DFT results

compound; symmetry; system; theory; remark; result
monoclinic hafnium(IV) oxide; -; interstitial copper atom (Cuᵢ), charge +2, spin 1/2, about Ci symmetry, nucleus: Hf with 7 O at 2.02 to 2.29 Å, 3.29 Å from the atom with the most spin, mean of 2 alike; HSE06; -; spin-up minus spin-down electron count in the atom's Voronoi cell 0.001 electrons
bixbyite diindium trioxide; #206; iron atom occupying an indium lattice site (Fe_In), charge 0, spin 5/2, on the In site with 6 O at a mean 2.19 Å, about C2 symmetry, nucleus: In with 6 O at 2.12 to 2.24 Å, 3.35 Å from the atom with the most spin, mean of 2 alike; PBEsol on HSE06 geometries; -; spin-up minus spin-down electron count in the atom's Voronoi cell 0.003 electrons
hafnium(IV) silicate; #141; silicon-on-hafnium antisite (Si_Hf), charge -1, spin 1/2, about C1 symmetry, nucleus: Si with 3 O at 1.74 to 1.78 Å, part of the defect and with the most spin; HSE06; -; "spin-up minus spin-down electron count in the atom's Voronoi cell 0.618 electrons; N_s↑ − N_s↓ in the atom's PAW sphere 0.274 electrons; p-orbital spin population in the atom's PAW sphere 0.146 electrons; integrated d spin density inside the atomic PAW sphere 0.003 electrons"
zinc-blende SiGe; F-43m; vacancy of Ge next to a vacancy of Si, an ordered alloy, charge -3, spin 1/2, about C1 symmetry, nucleus: Si with 3 Ge at 2.41 to 2.51 Å, 4.28 Å from the atom with the most spin; DD-PBE0 on HSE06 geometries; sensitive to the k-mesh; spin-up minus spin-down electron count in the atom's Voronoi cell 0.053 electrons
zinc-blende GaAs; F-43m; vacancy of Ga next to interstitial H, charge -1, spin 1/2, about Cs symmetry, nucleus: Ga with 4 As at 2.43 to 2.48 Å, 2.43 Å from the atom with the most spin, mean of 2 alike; DD-PBE0 on HSE06 geometries; probably depends on the cell's size; spin-up minus spin-down electron count in the atom's Voronoi cell 0.008 electrons
monoclinic ZrO2; P21/c; interstitial H next to interstitial H, charge +1, spin 1/2, about C1 symmetry, nucleus: Zr with 7 O at 2.05 to 2.29 Å, 3.32 Å from the atom with the most spin; r2SCAN on HSE06 geometries; this charge is never the stable one; spin-up minus spin-down electron count in the atom's Voronoi cell 0.048 electrons
beta-trisilicon tetranitride; -; carbon–oxygen complex (C_Si–O_N), charge 0, spin 1/2, on the N site with 3 Si at a mean 1.73 Å, about Cs symmetry, nucleus: Si with 4 N at 1.72 to 1.77 Å, 2.79 Å from the atom with the most spin, mean of 2 alike; r2SCAN on HSE06 geometries; -; spin-up minus spin-down electron count in the atom's Voronoi cell 0.013 electrons
α-quartz silicon(IV) oxide; #154; platinum atom occupying a silicon lattice site (Pt_Si), charge +1, spin 1/2, about C2 symmetry, nucleus: Si with 4 O at 1.60 to 1.62 Å, 5.63 Å from the atom with the most spin, mean of 2 alike; HSE06; the ground state is unsure; spin-up minus spin-down electron count in the atom's Voronoi cell 0.000 electrons
diamond cubic elemental silicon; -; carbon–nitrogen complex (Cᵢ–Nᵢ), charge 0, spin 1/2, about Cs symmetry, nucleus: Si with 4 Si at 2.32 to 2.36 Å, 3.42 Å from the atom with the most spin, mean of 2 alike; PBEsol on HSE06 geometries; -; spin-up minus spin-down electron count in the atom's Voronoi cell 0.037 electrons
4H-carborundum; -; interstitial titanium atom (Tiᵢ), 4H polytype, charge +2, spin 1, about C3v symmetry, nucleus: Si with 4 C at 1.88 Å, 3.95 Å from the atom with the most spin, mean of 3 alike; r2SCAN on HSE06 geometries; -; spin-up minus spin-down electron count in the atom's Voronoi cell 0.009 electrons
wurtzite aluminium nitride; -; magnesium atom occupying an aluminum lattice site (Mg_Al), charge 0, spin 1/2, about C3v symmetry, nucleus: Al with 4 N at 1.84 to 1.91 Å, 3.78 Å from the atom with the most spin, mean of 6 alike; PBEsol on HSE06 geometries; -; spin-up minus spin-down electron count in the atom's Voronoi cell 0.000 electrons
InGaZnO4; P2/m; Sn on Ga's site next to interstitial F, Ga and Zn ordered in rows, charge +1, spin 1/2, about Cs symmetry, nucleus: Ga with 5 O at 1.90 to 2.01 Å, 2.01 Å from the atom with the most spin; HSE06; -; "spin-up minus spin-down electron count in the atom's Voronoi cell -0.012 electrons; N_s↑ − N_s↓ in the atom's PAW sphere -0.007 electrons; p-orbital spin population in the atom's PAW sphere -0.010 electrons; integrated d spin density inside the atomic PAW sphere 0.001 electrons"